DFT results

low-density a-SiO2, one N2 molecule, at one cell's bottleneck, centred 2.89 Å from the nearest atom of the undisturbed glass, closest contact N to O 2.94 Å, at the transition state / r²SCAN+rVV10 (remark: the glass is a bond-switching model; the top is approximate, as no saddle converged) / ω_harm of the guest (highest mode, fixed host) 2500 cm^-1 / 2nd highest harmonic frequency from the guest-only partial Hessian 140 cm^-1 / harmonic vibrational frequency of the guest's 3rd highest mode with the glass atoms frozen 120 cm^-1 / harmonic vibrational frequency of the guest's 4th highest mode with the glass atoms frozen 90 cm^-1 / harmonic vibrational frequency of the guest's 5th highest mode with the glass atoms frozen 80 cm^-1